Relaxed structures from a DFT study of Mn at the coincidence interface of Rh(111) with two sheets of graphene

They can include metastable forms and reference structures, such as a clean host or a free molecule. Learned potentials proposed many of the starting structures, and made any amorphous part.

A slab (C64MnRh90, net moment 1.5 μB), relaxed in r2SCAN+rVV10 with the first 45 atoms held:
155
Lattice="9.3746 2.3196 0 -6.6962 6.9589 0 0 0 32.23" pbc="T T F"
C -3.356 3.497 9.67
C 5.347 3.485 9.67
C 4 3.873 9.671
C 6.356 4.457 9.671
C 3.663 5.233 9.67
C 4.673 6.205 9.671
C 5.68 2.144 9.925
C 3.005 2.914 9.928
C 7.684 4.075 9.928
C -2.361 4.456 9.925
C 2.336 5.615 9.925
C 4.34 7.546 9.928
C 4.676 1.186 10.109
C 3.344 1.572 10.128
C 7.012 1.767 10.12
C -0.698 2.72 10.128
C 8.012 2.727 10.109
C 1.674 3.304 10.109
C -1.03 4.066 10.109
C 1.343 4.65 10.12
C -2.7 5.798 10.12
C -4.032 6.185 10.109
C 2.008 6.963 10.109
C 3.008 7.923 10.128
C 2.346 0.584 10.385
C 0.992 0.979 10.434
C 0.657 2.349 10.385
C 9.347 2.323 10.385
C -0.012 5.023 10.369
C -0.347 6.391 10.406
C -1.7 6.785 10.369
C 0.67 7.366 10.369
Rh 0.968 2.531 12.643
Rh 9.034 2.502 12.643
Rh -0.329 4.842 12.638
Rh -4.348 7.182 12.643
Rh -1.699 7.15 12.638
Rh 0.985 7.182 12.638
Rh -1.703 2.513 12.715
Rh 3.668 2.546 12.715
Rh 6.334 2.536 12.712
Rh -3.027 4.827 12.712
Rh 5.01 4.845 12.739
Rh 2.348 4.853 12.712
Rh 3.69 7.157 12.715
C 5.345 3.468 6.534
C 5.01 4.822 6.5
C 3.67 5.209 6.532
C 6.015 5.789 6.531
C 4.341 2.503 6.586
C 3.001 2.889 6.605
C -2.021 3.083 6.584
C 6.684 3.083 6.585
C 7.689 4.049 6.604
C 2.666 4.243 6.585
C -3.695 4.823 6.582
C 3.336 6.562 6.582
C 4.341 7.529 6.601
C -0.347 1.343 6.668
C 1.997 1.923 6.669
C 0.658 2.309 6.679
C 0.323 3.663 6.673
C -1.017 4.048 6.653
C 1.328 4.629 6.653
C -1.352 5.402 6.677
C -2.691 5.788 6.652
C 0.993 5.982 6.677
C -0.347 6.369 6.704
C -5.369 6.561 6.667
C 1.998 6.948 6.652
C -3.025 7.142 6.673
C -4.364 7.528 6.678
C -0.682 7.723 6.679
C -2.021 8.109 6.655
C 1.662 8.302 6.672
C 0.323 8.689 6.654
C 2.666 9.268 6.677
Rh 5.012 1.739 14.849
Rh 0.986 4.059 14.84
Rh -3.032 6.401 14.842
Rh -0.348 6.392 14.841
Rh 2.319 6.397 14.849
Rh 1.006 8.713 14.84
Rh -0.337 1.749 14.859
Rh 2.326 1.747 14.86
Rh -1.678 4.08 14.851
Rh 3.66 4.065 14.859
Rh 6.362 4.069 14.859
Rh -5.705 6.4 14.86
Rh 5.008 6.407 14.86
Rh 0.991 0.981 17.022
Rh 3.677 0.979 17.018
Rh -3.032 3.298 17.024
Rh -0.35 3.304 17.018
Rh 2.332 3.301 17.026
Rh 5.011 3.3 17.018
Rh 7.687 3.299 17.023
Rh -4.365 5.622 17.028
Rh -1.684 5.617 17.019
Rh 0.993 5.618 17.011
Rh 3.67 5.618 17.018
Rh -0.347 7.939 17.014
Rh 2.326 7.934 17.02
Rh -1.681 2.524 19.218
Rh 0.993 2.526 19.221
Rh 3.666 2.528 19.219
Rh 6.352 2.524 19.215
Rh 9.031 2.527 19.222
Rh -0.352 4.848 19.208
Rh 2.327 4.844 19.214
Rh 5.015 4.849 19.206
Rh -3.024 4.851 19.213
Rh -4.366 7.163 19.216
Rh -1.688 7.17 19.213
Rh 0.994 7.165 19.214
Rh 3.67 7.167 19.219
Rh -0.339 1.759 21.42
Rh 2.332 1.757 21.416
Rh 5.003 1.759 21.415
Rh -1.687 4.072 21.413
Rh 0.994 4.076 21.411
Rh 3.672 4.074 21.41
Rh 6.35 4.074 21.414
Rh -5.702 6.392 21.42
Rh -3.02 6.392 21.413
Rh -0.346 6.394 21.413
Rh 2.334 6.384 21.415
Rh 5.012 6.395 21.413
Rh 0.992 8.712 21.415
Rh 0.993 0.993 23.588
Rh 3.661 0.985 23.586
Rh -3.032 3.299 23.579
Rh -0.336 3.309 23.587
Mn 2.332 3.301 23.597
Rh 5.001 3.296 23.586
Rh 7.699 3.302 23.586
Rh -4.36 5.629 23.582
Rh -1.678 5.614 23.582
Rh 1.003 5.615 23.589
Rh 3.675 5.608 23.585
Rh -0.353 7.948 23.587
Rh 2.328 7.929 23.585
Rh -1.688 2.531 25.727
Rh 0.998 2.535 25.727
Rh 3.661 2.531 25.727
Rh 6.354 2.533 25.731
Rh 9.029 2.522 25.731
Rh -3.025 4.848 25.726
Rh -0.34 4.846 25.731
Rh 2.334 4.841 25.726
Rh 5.004 4.843 25.73
Rh -4.367 7.176 25.73
Rh -1.688 7.166 25.728
Rh 0.986 7.171 25.732
Rh 3.674 7.169 25.727

A slab (C64MnRh90, net moment 0.6 μB), relaxed in r2SCAN+rVV10 with the first 45 atoms held:
155
Lattice="9.3746 2.3196 0 -6.6962 6.9589 0 0 0 32.23" pbc="T T F"
C -3.356 3.497 9.67
C 5.347 3.485 9.67
C 4 3.873 9.671
C 6.356 4.457 9.671
C 3.663 5.233 9.67
C 4.673 6.205 9.671
C 5.68 2.144 9.925
C 3.005 2.914 9.928
C 7.684 4.075 9.928
C -2.361 4.456 9.925
C 2.336 5.615 9.925
C 4.34 7.546 9.928
C 4.676 1.186 10.109
C 3.344 1.572 10.128
C 7.012 1.767 10.12
C -0.698 2.72 10.128
C 8.012 2.727 10.109
C 1.674 3.304 10.109
C -1.03 4.066 10.109
C 1.343 4.65 10.12
C -2.7 5.798 10.12
C -4.032 6.185 10.109
C 2.008 6.963 10.109
C 3.008 7.923 10.128
C 2.346 0.584 10.385
C 0.992 0.979 10.434
C 0.657 2.349 10.385
C 9.347 2.323 10.385
C -0.012 5.023 10.369
C -0.347 6.391 10.406
C -1.7 6.785 10.369
C 0.67 7.366 10.369
Rh 0.968 2.531 12.643
Rh 9.034 2.502 12.643
Rh -0.329 4.842 12.638
Rh -4.348 7.182 12.643
Rh -1.699 7.15 12.638
Rh 0.985 7.182 12.638
Rh -1.703 2.513 12.715
Rh 3.668 2.546 12.715
Rh 6.334 2.536 12.712
Rh -3.027 4.827 12.712
Rh 5.01 4.845 12.739
Rh 2.348 4.853 12.712
Rh 3.69 7.157 12.715
C 5.342 3.489 6.532
C 5.007 4.843 6.5
C 3.667 5.23 6.532
C 6.012 5.81 6.532
C 4.337 2.523 6.584
C 2.998 2.91 6.603
C -2.024 3.104 6.583
C 6.681 3.103 6.584
C 7.685 4.07 6.602
C 2.663 4.264 6.584
C -3.698 4.844 6.583
C 3.333 6.583 6.583
C 4.337 7.549 6.603
C 2.328 0.59 6.677
C 4.672 1.171 6.653
C -0.351 1.364 6.667
C 7.015 1.751 6.653
C 1.994 1.944 6.668
C 0.654 2.33 6.677
C 9.359 2.33 6.677
C 0.319 3.684 6.671
C -1.02 4.069 6.652
C 1.325 4.65 6.653
C -1.355 5.423 6.677
C -2.694 5.809 6.653
C 0.99 6.003 6.677
C -0.35 6.389 6.704
C -5.372 6.582 6.668
C 1.994 6.969 6.653
C -3.029 7.163 6.672
C -0.685 7.743 6.677
C 1.659 8.323 6.672
Rh 5.012 1.739 14.85
Rh -1.675 4.081 14.848
Rh 0.987 4.059 14.841
Rh -3.034 6.401 14.841
Rh -0.346 6.392 14.84
Rh 1.006 8.713 14.84
Rh -0.337 1.75 14.86
Rh 2.325 1.746 14.86
Rh 3.661 4.065 14.857
Rh 6.361 4.069 14.86
Rh -5.706 6.401 14.858
Rh 2.32 6.397 14.851
Rh 5.008 6.404 14.863
Rh 0.993 0.98 17.025
Rh 3.677 0.979 17.02
Rh -3.029 3.299 17.024
Rh -0.35 3.304 17.02
Rh 2.332 3.301 17.024
Rh 5.01 3.301 17.02
Rh 7.687 3.3 17.023
Rh -4.364 5.617 17.027
Rh -1.686 5.618 17.013
Rh 0.991 5.618 17.013
Rh 3.67 5.618 17.024
Rh -0.347 7.939 17.013
Rh 2.328 7.935 17.02
Rh -1.683 2.522 19.217
Rh 0.992 2.525 19.227
Rh 3.667 2.525 19.217
Rh 6.353 2.522 19.212
Rh 9.03 2.528 19.219
Rh -3.019 4.848 19.218
Rh -0.346 4.845 19.212
Rh 2.326 4.846 19.213
Rh 5.007 4.844 19.215
Rh -4.364 7.169 19.22
Rh -1.685 7.168 19.211
Rh 0.994 7.165 19.211
Rh 3.672 7.174 19.223
Rh -0.344 1.754 21.421
Rh 2.332 1.757 21.421
Rh 5.011 1.756 21.411
Rh -1.691 4.077 21.4
Rh 0.993 4.073 21.417
Rh 3.679 4.078 21.4
Rh 6.355 4.073 21.412
Rh -5.702 6.385 21.406
Rh -3.024 6.397 21.412
Rh -0.346 6.391 21.41
Rh 2.33 6.388 21.412
Rh 5.013 6.392 21.415
Rh 0.995 8.712 21.412
Rh 0.993 0.994 23.604
Rh 3.665 0.985 23.589
Rh -3.022 3.299 23.581
Rh -0.333 3.295 23.602
Rh 2.321 3.294 23.603
Rh 5.009 3.303 23.579
Rh 7.698 3.304 23.589
Rh -4.362 5.621 23.583
Rh -1.686 5.616 23.581
Rh 0.993 5.611 23.59
Rh 3.672 5.619 23.58
Rh -0.345 7.938 23.585
Rh 2.337 7.939 23.58
Rh -1.699 2.522 25.734
Rh 3.684 2.516 25.733
Rh 6.354 2.531 25.738
Rh 9.01 2.522 25.733
Rh -3.015 4.839 25.736
Rh 4.999 4.843 25.736
Rh -0.342 4.864 25.733
Rh 2.336 4.862 25.733
Rh -4.353 7.158 25.734
Rh -1.692 7.17 25.739
Rh 0.994 7.161 25.738
Rh 3.675 7.18 25.736
Mn 0.993 2.528 25.881

A slab (C64MnRh91, net moment 5.6 μB), relaxed in r2SCAN+rVV10 with the first 45 atoms held:
156
Lattice="9.3746 2.3196 0 -6.6962 6.9589 0 0 0 32.23" pbc="T T F"
C -3.356 3.497 9.67
C 5.347 3.485 9.67
C 4 3.873 9.671
C 6.356 4.457 9.671
C 3.663 5.233 9.67
C 4.673 6.205 9.671
C 5.68 2.144 9.925
C 3.005 2.914 9.928
C 7.684 4.075 9.928
C -2.361 4.456 9.925
C 2.336 5.615 9.925
C 4.34 7.546 9.928
C 4.676 1.186 10.109
C 3.344 1.572 10.128
C 7.012 1.767 10.12
C -0.698 2.72 10.128
C 8.012 2.727 10.109
C 1.674 3.304 10.109
C -1.03 4.066 10.109
C 1.343 4.65 10.12
C -2.7 5.798 10.12
C -4.032 6.185 10.109
C 2.008 6.963 10.109
C 3.008 7.923 10.128
C 2.346 0.584 10.385
C 0.992 0.979 10.434
C 0.657 2.349 10.385
C 9.347 2.323 10.385
C -0.012 5.023 10.369
C -0.347 6.391 10.406
C -1.7 6.785 10.369
C 0.67 7.366 10.369
Rh 0.968 2.531 12.643
Rh 9.034 2.502 12.643
Rh -0.329 4.842 12.638
Rh -4.348 7.182 12.643
Rh -1.699 7.15 12.638
Rh 0.985 7.182 12.638
Rh -1.703 2.513 12.715
Rh 3.668 2.546 12.715
Rh 6.334 2.536 12.712
Rh -3.027 4.827 12.712
Rh 5.01 4.845 12.739
Rh 2.348 4.853 12.712
Rh 3.69 7.157 12.715
Mn 4.662 6.245 4.525
C 5.352 3.46 6.543
C 5.017 4.814 6.525
C 4.345 2.5 6.596
C 3.006 2.887 6.618
C -2.007 3.08 6.601
C 6.691 3.08 6.595
C 7.696 4.047 6.617
C 2.666 4.237 6.602
C -3.683 4.827 6.619
C 3.669 5.204 6.564
C 6.028 5.787 6.563
C 3.333 6.564 6.618
C 4.344 7.537 6.638
C -0.342 1.344 6.684
C 2.002 1.923 6.684
C 0.663 2.31 6.694
C 0.328 3.662 6.689
C -1.009 4.049 6.671
C 1.331 4.628 6.672
C -1.344 5.402 6.697
C -2.68 5.794 6.677
C 0.996 5.981 6.698
C -0.342 6.37 6.723
C -5.365 6.569 6.692
C 1.995 6.951 6.677
C -3.019 7.144 6.692
C -4.358 7.531 6.698
C -0.676 7.722 6.692
C -2.015 8.109 6.667
C 1.666 8.303 6.692
C 0.327 8.689 6.667
C 2.67 9.27 6.698
Rh 0.987 4.06 14.841
Rh -3.033 6.402 14.841
Rh -0.346 6.392 14.841
Rh 2.319 6.397 14.85
Rh 1.006 8.713 14.841
Rh -0.337 1.749 14.86
Rh 2.325 1.746 14.86
Rh 5.012 1.739 14.85
Rh -1.675 4.081 14.85
Rh 3.661 4.064 14.859
Rh 6.362 4.068 14.859
Rh -5.705 6.401 14.86
Rh 5.008 6.404 14.859
Rh 0.992 0.98 17.025
Rh 3.677 0.979 17.021
Rh -3.028 3.3 17.02
Rh -0.35 3.305 17.021
Rh 2.332 3.3 17.024
Rh 5.011 3.301 17.021
Rh 7.687 3.3 17.024
Rh -4.365 5.618 17.024
Rh -1.687 5.619 17.015
Rh 0.992 5.618 17.015
Rh 3.671 5.617 17.02
Rh -0.347 7.939 17.014
Rh 2.327 7.934 17.02
Rh -1.684 2.524 19.218
Rh 0.991 2.525 19.221
Rh 3.668 2.526 19.219
Rh 6.352 2.523 19.214
Rh 9.031 2.527 19.221
Rh -0.348 4.845 19.213
Rh 2.328 4.846 19.214
Rh 5.01 4.846 19.211
Rh -3.023 4.85 19.214
Rh -4.365 7.168 19.221
Rh -1.686 7.167 19.213
Rh 0.994 7.165 19.213
Rh 3.672 7.169 19.219
Rh -0.347 1.754 21.417
Rh 2.334 1.755 21.418
Rh 5.012 1.754 21.413
Rh -1.685 4.073 21.413
Rh 0.994 4.075 21.413
Rh 3.673 4.074 21.413
Rh 6.35 4.073 21.412
Rh -5.702 6.392 21.418
Rh -3.022 6.392 21.413
Rh -0.345 6.393 21.411
Rh 2.333 6.393 21.413
Rh 5.012 6.392 21.413
Rh 0.993 8.712 21.413
Rh 0.994 0.981 23.585
Rh 3.673 0.981 23.585
Rh -3.024 3.3 23.583
Rh -0.346 3.302 23.585
Rh 2.333 3.301 23.585
Rh 5.011 3.3 23.583
Rh 7.689 3.3 23.586
Rh -4.363 5.62 23.585
Rh -1.684 5.62 23.586
Rh 0.993 5.621 23.586
Rh 3.672 5.621 23.583
Rh -0.346 7.939 23.586
Rh 2.332 7.939 23.585
Rh -1.686 2.528 25.734
Rh 0.993 2.529 25.734
Rh 3.671 2.529 25.734
Rh 6.349 2.529 25.734
Rh 9.028 2.529 25.734
Rh -3.025 4.847 25.734
Rh -0.347 4.848 25.734
Rh 2.332 4.849 25.733
Rh 5.01 4.848 25.733
Rh -4.365 7.168 25.734
Rh -1.687 7.168 25.735
Rh 0.993 7.168 25.734
Rh 3.672 7.168 25.734

A slab (C64MnRh91, net moment 5.6 μB), relaxed in r2SCAN+rVV10 with the first 45 atoms held:
156
Lattice="9.3746 2.3196 0 -6.6962 6.9589 0 0 0 32.23" pbc="T T F"
C -3.356 3.497 9.67
C 5.347 3.485 9.67
C 4 3.873 9.671
C 6.356 4.457 9.671
C 3.663 5.233 9.67
C 4.673 6.205 9.671
C 5.68 2.144 9.925
C 3.005 2.914 9.928
C 7.684 4.075 9.928
C -2.361 4.456 9.925
C 2.336 5.615 9.925
C 4.34 7.546 9.928
C 4.676 1.186 10.109
C 3.344 1.572 10.128
C 7.012 1.767 10.12
C -0.698 2.72 10.128
C 8.012 2.727 10.109
C 1.674 3.304 10.109
C -1.03 4.066 10.109
C 1.343 4.65 10.12
C -2.7 5.798 10.12
C -4.032 6.185 10.109
C 2.008 6.963 10.109
C 3.008 7.923 10.128
C 2.346 0.584 10.385
C 0.992 0.979 10.434
C 0.657 2.349 10.385
C 9.347 2.323 10.385
C -0.012 5.023 10.369
C -0.347 6.391 10.406
C -1.7 6.785 10.369
C 0.67 7.366 10.369
Rh 0.968 2.531 12.643
Rh 9.034 2.502 12.643
Rh -0.329 4.842 12.638
Rh -4.348 7.182 12.643
Rh -1.699 7.15 12.638
Rh 0.985 7.182 12.638
Rh -1.703 2.513 12.715
Rh 3.668 2.546 12.715
Rh 6.334 2.536 12.712
Rh -3.027 4.827 12.712
Rh 5.01 4.845 12.739
Rh 2.348 4.853 12.712
Rh 3.69 7.157 12.715
Mn 2.209 5.671 4.598
C -3.376 3.513 6.545
C 5.328 3.51 6.543
C 4.999 4.863 6.512
C -1.704 1.772 6.621
C 4.323 2.543 6.599
C 2.984 2.924 6.627
C -2.039 3.125 6.599
C 6.666 3.125 6.598
C 2.649 4.277 6.625
C -3.711 4.866 6.603
C 3.66 5.25 6.564
C -5.047 5.258 6.632
C 3.323 6.611 6.628
C -0.03 0.035 6.711
C 2.314 0.612 6.704
C 4.656 1.193 6.672
C -0.367 1.386 6.695
C 6.998 1.775 6.68
C 1.978 1.963 6.697
C 0.638 2.35 6.709
C 0.299 3.7 6.708
C -1.038 4.091 6.68
C 1.304 4.665 6.704
C -1.373 5.444 6.706
C -2.71 5.832 6.675
C 0.967 6.027 6.725
C -0.374 6.414 6.739
C -5.387 6.606 6.7
C 1.978 7 6.705
C -3.044 7.185 6.694
C -0.702 7.767 6.705
C 1.641 8.353 6.71
Rh 5.012 1.739 14.85
Rh 0.987 4.06 14.841
Rh -3.033 6.402 14.841
Rh -0.346 6.392 14.841
Rh 2.319 6.397 14.85
Rh 1.006 8.713 14.841
Rh -0.337 1.749 14.86
Rh 2.325 1.746 14.86
Rh -1.674 4.081 14.85
Rh 3.661 4.064 14.859
Rh 6.362 4.068 14.859
Rh -5.705 6.401 14.86
Rh 5.008 6.404 14.859
Rh 0.992 0.98 17.025
Rh 3.677 0.979 17.021
Rh -3.028 3.3 17.02
Rh -0.35 3.305 17.021
Rh 2.332 3.3 17.024
Rh 5.011 3.301 17.021
Rh 7.687 3.3 17.024
Rh -4.365 5.618 17.024
Rh -1.687 5.619 17.015
Rh 0.992 5.618 17.015
Rh 3.671 5.617 17.02
Rh -0.347 7.939 17.014
Rh 2.327 7.934 17.02
Rh -1.684 2.524 19.218
Rh 0.991 2.525 19.221
Rh 3.668 2.526 19.219
Rh 6.352 2.523 19.214
Rh 9.031 2.527 19.221
Rh -0.348 4.845 19.213
Rh 2.328 4.846 19.214
Rh 5.01 4.846 19.211
Rh -3.023 4.85 19.214
Rh -4.365 7.168 19.221
Rh -1.686 7.167 19.213
Rh 0.994 7.165 19.213
Rh 3.672 7.169 19.219
Rh -0.347 1.754 21.417
Rh 2.334 1.755 21.417
Rh 5.012 1.754 21.412
Rh -1.685 4.073 21.412
Rh 0.994 4.075 21.413
Rh 3.673 4.074 21.413
Rh 6.35 4.073 21.412
Rh -5.702 6.392 21.417
Rh -3.022 6.392 21.413
Rh -0.345 6.393 21.411
Rh 2.333 6.393 21.413
Rh 5.012 6.392 21.412
Rh 0.993 8.711 21.413
Rh 0.994 0.981 23.585
Rh 3.673 0.981 23.585
Rh -3.024 3.3 23.583
Rh -0.346 3.302 23.585
Rh 2.333 3.301 23.585
Rh 5.011 3.3 23.583
Rh 7.689 3.3 23.585
Rh -4.362 5.62 23.585
Rh -1.684 5.62 23.586
Rh 0.993 5.621 23.586
Rh 3.672 5.621 23.583
Rh -0.346 7.939 23.586
Rh 2.332 7.939 23.585
Rh -1.686 2.528 25.734
Rh 0.993 2.528 25.733
Rh 3.671 2.529 25.734
Rh 6.349 2.529 25.733
Rh 9.028 2.529 25.734
Rh -3.025 4.847 25.733
Rh -0.347 4.848 25.734
Rh 2.332 4.849 25.733
Rh 5.01 4.848 25.733
Rh -4.365 7.168 25.734
Rh -1.687 7.168 25.735
Rh 0.993 7.168 25.734
Rh 3.672 7.168 25.734

A slab (C64MnRh91, net moment 5.6 μB), relaxed in r2SCAN+rVV10 with the first 45 atoms held:
156
Lattice="9.3746 2.3196 0 -6.6962 6.9589 0 0 0 32.23" pbc="T T F"
C -3.356 3.497 9.67
C 5.347 3.485 9.67
C 4 3.873 9.671
C 6.356 4.457 9.671
C 3.663 5.233 9.67
C 4.673 6.205 9.671
C 5.68 2.144 9.925
C 3.005 2.914 9.928
C 7.684 4.075 9.928
C -2.361 4.456 9.925
C 2.336 5.615 9.925
C 4.34 7.546 9.928
C 4.676 1.186 10.109
C 3.344 1.572 10.128
C 7.012 1.767 10.12
C -0.698 2.72 10.128
C 8.012 2.727 10.109
C 1.674 3.304 10.109
C -1.03 4.066 10.109
C 1.343 4.65 10.12
C -2.7 5.798 10.12
C -4.032 6.185 10.109
C 2.008 6.963 10.109
C 3.008 7.923 10.128
C 2.346 0.584 10.385
C 0.992 0.979 10.434
C 0.657 2.349 10.385
C 9.347 2.323 10.385
C -0.012 5.023 10.369
C -0.347 6.391 10.406
C -1.7 6.785 10.369
C 0.67 7.366 10.369
Rh 0.968 2.531 12.643
Rh 9.034 2.502 12.643
Rh -0.329 4.842 12.638
Rh -4.348 7.182 12.643
Rh -1.699 7.15 12.638
Rh 0.985 7.182 12.638
Rh -1.703 2.513 12.715
Rh 3.668 2.546 12.715
Rh 6.334 2.536 12.712
Rh -3.027 4.827 12.712
Rh 5.01 4.845 12.739
Rh 2.348 4.853 12.712
Rh 3.69 7.157 12.715
Mn 1.6 3.271 4.628
C -3.356 3.494 6.537
C 5.351 3.492 6.542
C 5.016 4.846 6.505
C 3.679 5.238 6.543
C -1.685 1.752 6.621
C 4.352 2.522 6.604
C 3.013 2.909 6.642
C -2.019 3.105 6.599
C 6.688 3.104 6.596
C 2.675 4.271 6.616
C -3.691 4.846 6.593
C -5.03 5.232 6.615
C 3.34 6.587 6.597
C -0.009 0.01 6.704
C 2.337 0.585 6.711
C 4.68 1.172 6.678
C -0.35 1.36 6.697
C 7.022 1.753 6.671
C 2.004 1.938 6.718
C 0.656 2.326 6.723
C 0.319 3.689 6.716
C -1.022 4.074 6.68
C 1.33 4.661 6.703
C -1.35 5.426 6.704
C -2.688 5.81 6.672
C 0.995 6.013 6.71
C -0.345 6.394 6.734
C -5.366 6.581 6.693
C 2.002 6.974 6.676
C -3.02 7.163 6.699
C -0.678 7.746 6.7
C 1.665 8.325 6.693
Rh 0.987 4.06 14.841
Rh -3.033 6.402 14.841
Rh -0.346 6.392 14.841
Rh 2.319 6.397 14.85
Rh 1.006 8.713 14.841
Rh -0.337 1.749 14.86
Rh 2.325 1.746 14.86
Rh 5.012 1.739 14.85
Rh -1.675 4.081 14.85
Rh 3.661 4.064 14.859
Rh 6.361 4.068 14.859
Rh -5.705 6.401 14.86
Rh 5.008 6.404 14.859
Rh 0.992 0.98 17.025
Rh 3.677 0.979 17.021
Rh -3.028 3.3 17.02
Rh -0.35 3.305 17.021
Rh 2.332 3.3 17.024
Rh 5.011 3.301 17.021
Rh 7.687 3.3 17.024
Rh -4.365 5.618 17.024
Rh -1.687 5.619 17.015
Rh 0.992 5.618 17.015
Rh 3.671 5.617 17.02
Rh -0.347 7.939 17.014
Rh 2.327 7.934 17.021
Rh -1.684 2.524 19.218
Rh 0.991 2.525 19.221
Rh 3.668 2.526 19.219
Rh 6.352 2.523 19.214
Rh 9.031 2.527 19.221
Rh -0.348 4.845 19.213
Rh 2.328 4.846 19.214
Rh 5.01 4.846 19.211
Rh -3.023 4.85 19.214
Rh -4.365 7.168 19.221
Rh -1.686 7.167 19.213
Rh 0.994 7.165 19.214
Rh 3.673 7.169 19.219
Rh -0.347 1.754 21.417
Rh 2.334 1.755 21.418
Rh 5.012 1.754 21.413
Rh -1.685 4.073 21.413
Rh 0.994 4.075 21.413
Rh 3.673 4.074 21.413
Rh 6.35 4.073 21.412
Rh -5.702 6.392 21.418
Rh -3.022 6.392 21.413
Rh -0.345 6.393 21.411
Rh 2.333 6.393 21.413
Rh 5.012 6.392 21.413
Rh 0.993 8.712 21.413
Rh 0.994 0.981 23.585
Rh 3.673 0.981 23.585
Rh -3.024 3.3 23.583
Rh -0.346 3.302 23.585
Rh 2.333 3.301 23.585
Rh 5.011 3.3 23.583
Rh 7.689 3.3 23.586
Rh -4.362 5.62 23.585
Rh -1.684 5.62 23.586
Rh 0.993 5.621 23.586
Rh 3.672 5.621 23.583
Rh -0.346 7.939 23.586
Rh 2.332 7.939 23.585
Rh -1.686 2.528 25.734
Rh 0.993 2.529 25.734
Rh 3.671 2.529 25.734
Rh 6.349 2.529 25.734
Rh 9.028 2.529 25.734
Rh -3.025 4.847 25.734
Rh -0.347 4.848 25.734
Rh 2.332 4.849 25.733
Rh 5.01 4.848 25.733
Rh -4.365 7.168 25.734
Rh -1.687 7.168 25.735
Rh 0.993 7.168 25.735
Rh 3.672 7.168 25.734

A slab (C64Rh91), relaxed in r2SCAN+rVV10 with the first 45 atoms held:
155
Lattice="9.3746 2.3196 0 -6.6962 6.9589 0 0 0 32.23" pbc="T T F"
C -3.356 3.497 9.67
C 5.347 3.485 9.67
C 4 3.873 9.671
C 6.356 4.457 9.671
C 3.663 5.233 9.67
C 4.673 6.205 9.671
C 5.68 2.144 9.925
C 3.005 2.914 9.928
C 7.684 4.075 9.928
C -2.361 4.456 9.925
C 2.336 5.615 9.925
C 4.34 7.546 9.928
C 4.676 1.186 10.109
C 3.344 1.572 10.128
C 7.012 1.767 10.12
C -0.698 2.72 10.128
C 8.012 2.727 10.109
C 1.674 3.304 10.109
C -1.03 4.066 10.109
C 1.343 4.65 10.12
C -2.7 5.798 10.12
C -4.032 6.185 10.109
C 2.008 6.963 10.109
C 3.008 7.923 10.128
C 2.346 0.584 10.385
C 0.992 0.979 10.434
C 0.657 2.349 10.385
C 9.347 2.323 10.385
C -0.012 5.023 10.369
C -0.347 6.391 10.406
C -1.7 6.785 10.369
C 0.67 7.366 10.369
Rh 0.968 2.531 12.643
Rh 9.034 2.502 12.643
Rh -0.329 4.842 12.638
Rh -4.348 7.182 12.643
Rh -1.699 7.15 12.638
Rh 0.985 7.182 12.638
Rh -1.703 2.513 12.715
Rh 3.668 2.546 12.715
Rh 6.334 2.536 12.712
Rh -3.027 4.827 12.712
Rh 5.01 4.845 12.739
Rh 2.348 4.853 12.712
Rh 3.69 7.157 12.715
C -3.25 3.53 6.541
C 5.455 3.529 6.533
C 5.12 4.883 6.502
C 3.78 5.27 6.528
C -1.577 1.79 6.615
C 4.45 2.563 6.578
C 3.11 2.95 6.594
C -1.911 3.144 6.597
C 6.793 3.143 6.592
C 2.775 4.304 6.575
C 1.438 4.69 6.649
C -3.585 4.884 6.592
C -4.925 5.27 6.607
C 3.445 6.623 6.584
C 0.097 0.051 6.686
C 2.441 0.631 6.677
C 4.785 1.211 6.651
C -0.238 1.404 6.678
C 7.128 1.791 6.659
C 2.107 1.984 6.664
C 0.767 2.37 6.68
C 0.432 3.724 6.675
C -0.907 4.109 6.663
C -1.242 5.463 6.685
C -2.581 5.849 6.66
C 1.103 6.043 6.677
C -0.237 6.43 6.708
C -5.259 6.622 6.672
C 2.107 7.009 6.654
C -2.916 7.203 6.673
C -0.573 7.784 6.68
C 1.771 8.363 6.679
Rh 5.012 1.739 14.85
Rh -1.675 4.08 14.85
Rh 0.987 4.059 14.84
Rh -3.033 6.403 14.84
Rh -0.346 6.392 14.841
Rh 2.319 6.397 14.85
Rh 1.006 8.713 14.84
Rh -0.337 1.749 14.86
Rh 2.325 1.746 14.86
Rh 3.661 4.064 14.859
Rh 6.362 4.068 14.859
Rh -5.705 6.401 14.86
Rh 5.008 6.404 14.859
Rh 0.992 0.98 17.025
Rh 3.676 0.979 17.02
Rh -3.028 3.3 17.02
Rh -0.35 3.305 17.02
Rh 2.332 3.3 17.023
Rh 5.011 3.301 17.02
Rh 7.687 3.3 17.023
Rh -4.365 5.617 17.023
Rh -1.687 5.619 17.014
Rh 0.992 5.618 17.014
Rh 3.671 5.617 17.02
Rh -0.347 7.939 17.014
Rh 2.327 7.934 17.02
Rh -1.684 2.524 19.218
Rh 0.991 2.525 19.221
Rh 3.668 2.526 19.218
Rh 6.352 2.523 19.214
Rh 9.03 2.527 19.221
Rh -0.348 4.845 19.213
Rh 2.327 4.846 19.214
Rh 5.01 4.846 19.211
Rh -3.023 4.85 19.214
Rh -4.365 7.168 19.221
Rh -1.686 7.167 19.213
Rh 0.994 7.165 19.213
Rh 3.672 7.169 19.218
Rh -0.347 1.754 21.417
Rh 2.334 1.755 21.417
Rh 5.012 1.754 21.412
Rh -1.685 4.073 21.412
Rh 0.993 4.075 21.413
Rh 3.673 4.074 21.412
Rh 6.35 4.073 21.412
Rh -5.702 6.392 21.417
Rh -3.022 6.392 21.413
Rh -0.346 6.393 21.411
Rh 2.333 6.393 21.412
Rh 5.012 6.392 21.412
Rh 0.993 8.711 21.413
Rh 0.994 0.981 23.585
Rh 3.673 0.981 23.584
Rh -3.024 3.3 23.583
Rh -0.346 3.302 23.585
Rh 2.333 3.301 23.585
Rh 5.011 3.3 23.583
Rh 7.689 3.3 23.585
Rh -4.363 5.62 23.585
Rh -1.684 5.62 23.585
Rh 0.993 5.621 23.586
Rh 3.672 5.621 23.583
Rh -0.346 7.939 23.585
Rh 2.332 7.939 23.584
Rh -1.687 2.528 25.733
Rh 0.993 2.529 25.733
Rh 3.671 2.529 25.733
Rh 6.348 2.529 25.733
Rh 9.028 2.529 25.733
Rh -3.025 4.847 25.733
Rh -0.347 4.848 25.734
Rh 2.332 4.849 25.733
Rh 5.01 4.848 25.733
Rh -4.365 7.168 25.733
Rh -1.687 7.168 25.734
Rh 0.993 7.168 25.734
Rh 3.671 7.168 25.733
